DFT results

tetragonal Y5Sb4P in No. 139 by r²SCAN+rVV10 => colour CIELAB (L*) 68, colour CIELAB (a*) -1, colour CIELAB (b*) 0.00, colour CIELAB (C*) 1
tetragonal YScNi2 in No. 123 by DFT-r2SCAN => colour CIELAB (L*) 70, colour CIELAB (a*) 2, colour CIELAB (b*) -1, colour CIELAB (C*) 2
Ag6SnTe4 in Fmm2 by r²SCAN+rVV10 => colour CIELAB (L*) 73, colour CIELAB (a*) 0.00, colour CIELAB (b*) 1, colour CIELAB (C*) 2
monoclinic AgZn4Ga3 in No. 12 by DFT-r2SCAN => colour CIELAB (L*) 92, colour CIELAB (a*) 1, colour CIELAB (b*) 0.00, colour CIELAB (C*) 1
tetragonal Mg2ZrIn in No. 123 by DFT-r2SCAN => colour CIELAB (L*) 76, colour CIELAB (a*) 0.00, colour CIELAB (b*) 4, colour CIELAB (C*) 4
tetragonal Ca2RuIr3Ga4 in No. 115 by DFT-r2SCAN => colour CIELAB (L*) 82, colour CIELAB (a*) 1, colour CIELAB (b*) 3, colour CIELAB (C*) 3
monoclinic Sr2Ag2Ge in No. 15 by DFT-r2SCAN => colour CIELAB (L*) 79, colour CIELAB (a*) -2, colour CIELAB (b*) 3, colour CIELAB (C*) 3
rhombohedral Au5In in No. 155 by DFT-r2SCAN => colour CIELAB (L*) 90, colour CIELAB (a*) 2, colour CIELAB (b*) 18, colour CIELAB (C*) 18
orthorhombic Ti5Mo3 in No. 25 by DFT-r2SCAN => colour CIELAB (L*) 80, colour CIELAB (a*) 0.00, colour CIELAB (b*) 3, colour CIELAB (C*) 3
trigonal Ti3VGe2C2 in No. 156 by DFT-r2SCAN => colour CIELAB (L*) 75, colour CIELAB (a*) -1, colour CIELAB (b*) 1, colour CIELAB (C*) 1
Y4SnC2S in P-6m2 by DFT-r2SCAN => colour CIELAB (L*) 70, colour CIELAB (a*) 0.00, colour CIELAB (b*) 11, colour CIELAB (C*) 11
cubic Ta2VMo in No. 225 by DFT-r2SCAN => colour CIELAB (L*) 75, colour CIELAB (a*) 1, colour CIELAB (b*) -1, colour CIELAB (C*) 1
orthorhombic Sr2Cu5Al5 in No. 38 by DFT-r2SCAN => colour CIELAB (L*) 82, colour CIELAB (a*) -1, colour CIELAB (b*) 3, colour CIELAB (C*) 3
orthorhombic Hf2PtZn in No. 38 by DFT-r2SCAN => colour CIELAB (L*) 79, colour CIELAB (a*) -3, colour CIELAB (b*) 11, colour CIELAB (C*) 11
monoclinic PdAu4Sn in No. 12 by DFT-r2SCAN => colour CIELAB (L*) 82, colour CIELAB (a*) 1, colour CIELAB (b*) 3, colour CIELAB (C*) 3
hexagonal Hf3Se4 in No. 176 by DFT-r2SCAN => colour CIELAB (L*) 57, colour CIELAB (a*) 7, colour CIELAB (b*) -2, colour CIELAB (C*) 8
hexagonal LaAuGe in No. 186 by DFT-r2SCAN => colour CIELAB (L*) 73, colour CIELAB (a*) 5, colour CIELAB (b*) 0.00, colour CIELAB (C*) 5
Cu15Au4Ge in P4/mmm by DFT-r2SCAN => colour CIELAB (L*) 85, colour CIELAB (a*) 1, colour CIELAB (b*) 8, colour CIELAB (C*) 8
cubic VFe2Co in No. 216 by DFT-r2SCAN => colour CIELAB (L*) 81, colour CIELAB (a*) -2, colour CIELAB (b*) 0.00, colour CIELAB (C*) 2
orthorhombic ScAgGa2 in No. 63 by DFT-r2SCAN => colour CIELAB (L*) 79, colour CIELAB (a*) 0.00, colour CIELAB (b*) 4, colour CIELAB (C*) 4
hexagonal LaMg4Zn in No. 189 by DFT-r2SCAN => colour CIELAB (L*) 86, colour CIELAB (a*) -2, colour CIELAB (b*) 4, colour CIELAB (C*) 4
BaPtCu2 in R3m by DFT-r2SCAN => colour CIELAB (L*) 74, colour CIELAB (a*) -1, colour CIELAB (b*) -1, colour CIELAB (C*) 2
orthorhombic BaAgAs2 in No. 63 by r²SCAN+rVV10 => colour CIELAB (L*) 66, colour CIELAB (a*) 5, colour CIELAB (b*) 3, colour CIELAB (C*) 6
Ba2Au4InAl3 in P-4m2 by DFT-r2SCAN => colour CIELAB (L*) 87, colour CIELAB (a*) -3, colour CIELAB (b*) 6, colour CIELAB (C*) 7